DFT results

| Crystal | Case | Method | Remark | Core-level Cl 2p3/2 binding-energy shift (relative to Cl bonded to Si in gaseous SiCl4) [eV] |
|---|---|---|---|---|
| ZrO2(-111) (monoclinic, hydroxylated, bridging OH at 4.5 nm⁻²) | Cl atom (bonded to Si; accepting an H bond from O) of intact adsorbed SiCl4, coverage 0.75 per nm² | PBEsol ΔSCF on r²SCAN+rVV10 geometries | not checked against measurements; partly dissociated, with a bond stretched by over 18%; a bond of the surface opens | -3.34 |